DFT-r2SCAN predicts that a Ga atom (with a share of the trapped electrons; neighbours O at 1.84, 2.00 and 2.08 Å; nearest metal Zn at 2.75 Å; 1.44 Å from the defect) at an O vacancy (charge 0; the missing O was bonded to 1 Ga and 2 Zn; nearest metals Ga at 1.4 Å, Zn at 1.6 Å, Zn at 2.4 Å, Zn at 3.2 Å and In at 3.5 Å) in low-density a-InGaZnO₄ (ρ = 5.24 g/cm³) (remark: such values missed their lab check; a learned potential made the glass) has a ⁷¹Ga quadrupole coupling C_Q (eQV_zz/h) of -29.5 MHz and an electric-field-gradient (EFG) asymmetry η of 0.69.
DFT-r2SCAN gives a Zn atom (bonded to 4 O; 3.34 Å from the defect) at an O vacancy holding one H (charge -1; as H on metal; the missing O was bonded to 4 Zn; nearest metals Zn at 1.4 Å, Zn at 1.6 Å, Zn at 1.8 Å, Zn at 2.2 Å and Zn at 3.6 Å) in amorphous oxide of Ga and Zn in the atomic ratio 1:5 (remark: not checked against measurements; a learned potential made the glass; metals trap two of the electrons, and in HSE06 such forms are almost never as stable as charge +1; without the cell's charged background, about 0.2 eV higher per unit of positive charge; with the core hole its sign may differ) an initial-state Zn 1s core-level binding energy shift relative to the Zn average in the defect-free film of -0.04 eV and an initial-state Zn 1s core-level binding energy shift relative to the same atom in the defect-free structure of -0.04 eV.
RPBE//rev-vdW-DF2 gives the reaction Ru(CH2CHCHCH2)(PhEt)* → Ru(CH2CHCHCH)(PhEt)* + H* on Ru(0001) precovered with 7.5 H per nm² (1.59 nm² cell, PhEt: ethylbenzene) (remark: the barrier may be far too high, as the path may not begin at the reactant's lowest pose) an intrinsic activation energy of the surface step, from the adsorbed reactant of 1.06 eV, a transition-state energy relative to the gas-phase reactant of 0.82 eV and a TS energy shift, covered minus clean surface, gas-referenced of 0.38 eV.
LAK ΔSCF on r²SCAN geometries gives an O atom (neighbours Ga at 1.85 Å (which has 4 O), Zn at 1.96 Å (4 O), Zn at 2.06 Å (4 O), In at 2.27 Å (6 O); 2.86 Å from the defect) at an O vacancy (charge +2; the missing O was bonded to 1 In, 1 Ga and 2 Zn; nearest metals Zn at 2.4 Å, In at 2.4 Å, Zn at 2.6 Å, Ga at 2.8 Å and Ga at 3.6 Å) in amorphous In-Ga-Zn oxide (In:Ga:Zn = 1:1:2) (remark: not checked against measurements; a learned potential made the glass; includes a lasting rearrangement of the glass; without the cell's charged background, about 0.2 eV higher per unit of positive charge) a core-electron binding energy shift ΔCEBE of O 1s from the O mean in the defect-free film of 0.57 eV.
r²SCAN+rVV10 predicts that SiBr4 adsorbed on bare Si(100), with buckled dimers (p(2×2)) (coverage 0.85 per nm², reacted: split into SiBr3 (on Si) and Br (on Si), 1 Br-Si bond opened) (remark: this method missed its lab check; other products may be lower) has a reactive adsorption energy relative to the gas-phase molecule (negative = exothermic) of -2.89 eV.
transition-state theory on r²SCAN+rVV10 (no better than guessing on published processes) predicts that the initial uptake of MoOCl4 with no inhibitor on bare Mo(110) versus α-cristobalite SiO2(101) with 4.9 single silanols per nm² (precursor gas at 10 Pa) (remark: this method missed its lab check on sticking probabilities; first steps on ideal surfaces, not a film's selectivity; this approach missed its lab check on selectivity; uptake on Mo(110) may be too high; uptake on hydroxylated cristobalite may be too low) has a log10 of the uptake rate on Mo(110) over that on hydroxylated cristobalite (400 °C) of 3.1 and a log10 of the uptake rate on Mo(110) over that on hydroxylated cristobalite (550 °C) of 3.2.
DFT-r2SCAN predicts that a freestanding [110]-oriented nanowire, 1.98 nm in diameter, of cubic aluminum [Fm3̄m, cubic] (55 atoms per unit cell) has a mean change in bond length after relaxation, relative to the as-cut structure of -0.3 % and a maximum internuclear distance across the wire of 19.5 Å.
HSE06 ΔSCF gives a Si atom (bonded to 2 O at 1.62 to 1.76 Å with an angle of 102°; 3.4 Å from the defect's centre; 2.4 Å into the amorphous SiO2 from the interface) at interstitial Hf (charge 0; 1.1 Å into the amorphous SiO2 from the interface) in a stack of monoclinic HfO2(001) on amorphous SiO2 (remark: atoms' shifts narrowly missed their lab check; one small model of the interface; includes a wider rearrangement of the stack; atoms move off their sites; the frozen core made Si's shifts 12% too large in test molecules) a ΔBE(Si 2p) vs. the interior mean of defect-free amorphous SiO₂ of -1.42 eV.
ωB97M-V//ωB97X-D3(BJ) predicts that the gas-phase dissociative ionization e⁻ + Nb(NtBu)Br2 → Nb(NtBu)Br + Br⁺ + 2 e⁻ (remark: not checked against measurements) has a thermodynamic energy threshold E_thr at 0 K of 15.94 eV.
PBE0-D3(BJ) gives gaseous Te(hmds)2 (hmds: bis(trimethylsilyl)amido) a dipole moment μ of 0.22 D, a HOMO level of -5.45 eV, a calculated HOMO/LUMO gap, ΔEH-L of 4.76 eV, a zero-point vibrational energy of 1204.0 kJ mol⁻¹, a S°(298 K) of 843 J/(mol K) and an ω of the strongest IR band (harmonic) of 866 cm^-1.
r²SCAN ΔSCF on HSE06 geometries predicts that an O atom (bonded to 1 H at 0.97 Å and 2 In at 2.17 to 2.18 Å; bonded to the added H; 5.6 Å into the amorphous In2O3 from the interface) at an O vacancy with added 2 H (charge +4; 2.1 Å into the amorphous In2O3 from the interface) in a stack of amorphous HfO₂ on an amorphous In₂O₃ substrate (remark: atoms' shifts narrowly missed their lab check; one small model of the interface; the passivant doesn't stay bonded at the defect) has a ΔBE(O 1s) vs. the interior mean of defect-free amorphous In₂O₃ of 2.52 eV.
DFT-r2SCAN gives an O atom (bonded to 2 In and 2 Zn at 1.91 to 2.18 Å) in amorphous In-Ga-Zn oxide (In:Ga:Zn = 1:3:2) (defect-free, quenched sample 4) (remark: such values missed their lab check; a learned potential made the glass) an electric quadrupole coupling constant C_Q of the O-17 nucleus of 3.47 MHz and an electric-field-gradient (EFG) asymmetry η of 0.49.
rev-vdW-DF2 gives the band of the N-H stretch of hydrogen-bonded NH bonded to Hf and Si (one mode per cell) at the reacting site after the step N-H* + Hf(MeCp)2Me(OMe) → N-Hf(MeCp)2(OMe)* + CH4 on β-Si₃N₄(0001) (NH₂: 6.0 nm⁻², NH: 6.0 nm⁻²) (1.5 nm² supercell) (remark: not checked against measurements; the product may have lower forms) an out-of-plane IR intensity per cell of 66 km/mol.
rev-vdW-DF2 predicts that PF₃(a) → PF₂(a) + F(a) on the Al-terminated (100) face of RuAl (remark: the saddle has no imaginary mode on a rigid slab) has a dTS(P-F), breaking bond of 2.37 Å, a q_ads(TS), net Bader charge of -1.83 e and a zero-point energy correction to the forward activation energy of 0.00 eV.
DD-RSH-CAM predicts that lanthanum on a lattice site in diamond (carbon) (remark: not converged with the cell's size; this method missed its lab check on levels) has a zero-phonon line for hole capture in charge state -1 of 2.91 eV, a reorganization energy for hole capture by the q = -1 defect of 0.35 eV, a mean phonon energy ħω for hole capture at q = -1 of 66 meV, a lower limit on the Huang–Rhys factor for hole capture by a center of charge -1 of 5.4, a classical barrier for nonradiative hole capture in charge state -1 of 4.65 eV and an emission peak energy for radiative hole capture in charge state -1 of 2.56 eV.
r²SCAN+rVV10 predicts that the reaction O-[C4H12NSi]* + MoCl5 → O-MoCl4* + [C4H12NSi]Cl at a full inhibitor layer of bis(dimethylamino)dimethylsilane (bound by SiMe2(NMe2)2 + H* → SiC4H12N* + C2H7N; 0.7 per nm²) on methyl-functionalized amorphous SiO₂ (model of SiOCH) with 2.8 Si-CH₃/nm² and 1.4 OH/nm² (1.45 nm² surface unit cell) (remark: one patch of a glass that a learned potential made; the slab may have a lower form) has a partial charge of the reacting O atom at the transition state from Bader analysis of -1.49 e, a partial charge of the reacting Si atom at the transition state from Bader analysis of 2.89 e, a partial charge of the reacting Mo atom at the transition state from Bader analysis of 2.18 e and a partial charge of the reacting Cl atom at the transition state from Bader analysis of -0.55 e.
DFT-HSE06 gives interstitial H near the interface of nitrided SiO2 on the polar faces of 4H-SiC (1.0 Å into the amorphous SiO2 from interface 2, the C face, (000-1), of 4H-SiC against nitrided SiO2, bonded to 1 O at charge +1, bonded to 1 O at charge -1, Fermi level at the VBM of 4H-SiC, against H2 molecules) (remark: one site in one model; not checked against measurements) a ΔEf, charge state +1 of -0.87 eV.
RPBE ΔSCF on r²SCAN+rVV10 geometries predicts that a C atom (in C12H11Mo; bonded to 2 C and Mo, and to 2 Mo of the surface) of reacted Mo(C6H6)2 (split into C12H11Mo (on Mo) and H (on Mo)) on clean Mo(110) (0.89 nm⁻² coverage) (remark: its lab check passed, but had no case like this; other products may be lower) has a C 1s binding energy (referenced to the Fermi level, calibrated to one measured line) of 284.21 eV.
DFT-r2SCAN predicts that interfacial Re in the Mo(110)/Si₃N₄(0001) coincidence interface (beta polymorph of Si₃N₄) (one impurity atom per 1.05 nm², near-coincidence match of 15:2 surface cells, in-plane rotation 19.5°, misfit accommodated by straining Si₃N₄ 3.6% and 1.5%) (remark: not checked against measurements; an idealized interface, with no sites tried inside the Si3N4; the fracture surfaces are metastable; may not be fully relaxed) has a surface segregation energy, substitutional solute in bulk Mo to the Mo fracture surface, negative if bound of -0.01 eV.
HSE06-D3//r²SCAN+rVV10 gives AlMe2Cl adsorbed on GaN(0001), with three Cl for every four top Ga atoms (non-dissociative adsorption, θ = 0.95 nm⁻²) (remark: not checked against measurements; the slab has an unscreened polarization field; at best metastable, as a reacted form is lower in r2SCAN+rVV10; a bond of the surface opens) an adsorption energy relative to ½ [AlMe2Cl]2 of -0.18 eV.
HSE06 on r²SCAN geometries predicts that a Zn atom (neighbours O at 1.95, 2.00, 2.04 and 2.10 Å; nearest metal Zn at 2.79 Å; 2.59 Å from the defect) at interstitial H (charge +1; as a hydroxyl; nearest metals Zn at 2.4 Å, Zn at 2.6 Å, Zn at 2.6 Å, Zn at 2.6 Å and Zn at 2.7 Å) in amorphous oxide of In and Zn in the atomic ratio 1:2 (remark: such values missed their lab check; a learned potential made the glass; the structure isn't a minimum in HSE06; the sign means little, as η is near 1) has a zinc-67 quadrupolar coupling C_Q of 18.8 MHz and an electric-field-gradient (EFG) asymmetry η of 0.95.
transition-state theory on CCSD(T)//PBE0-D3(BJ) with Lindemann falloff gives the gas-phase reaction Zn(N(CH3)2)(C2H5) → ZnH(C2H5) + CH3NCH2 (remark: the same calculation in ωB97M-V missed its lab check on main-group rates) a common logarithm of the gas-phase rate coefficient in s⁻¹ at 300 °C, N₂ pressure 100 Pa of -3.0.
PBEsol on r²SCAN+rVV10 geometries gives a free-standing Hf₀.₅Zr₀.₅O₂ slab (parent phase: monoclinic P21/c, orientation: (1̄11), cation layers: 6) (Hf and Zr in alternate planes, bare, doped with 2 N for O and 1 O vacancy per 44 Å² cell, dopants in the middle layers) (remark: not checked against measurements) a solution energy with NH₃ consumed and H₂O released of 2.943 eV per N and an absolute difference in vacuum-level step between the doped and undoped films of 0.25 eV.
r²SCAN-D4/SMD//B3LYP-D4 gives the solution-phase reaction H₂O₂ + GeH₂(SiH₃)₂ → H₂O + GeH₂(SiH₃)(OSiH₃) (solvent: water) (undissociated species, c = 1 mol/L, pure H2O as implicit solvent only) (remark: checked against only a few measurements) a change in Gibbs energy on reaction at 25 °C of -407.7 kJ mol⁻¹.